Calculated properties

compound & symmetry & system & theory & remark & classical electron capture barrier at charge +1 from the configuration coordinate diagram [eV] & nonradiative electron capture barrier in the Marcus approximation, charge state +1 before capture [eV] \\
\hline
monoclinic HfO2 & P21/c & P on Hf's site, net spin 0 μB at charge +1 and 1 μB at charge 0, in a metastable form at charge 0 & DD-r2SCAN & one charge is never the lowest (negative U); from an extrapolated curve; such barriers missed their lab check, and real ones can be far lower & 0.02 & 0.02 \\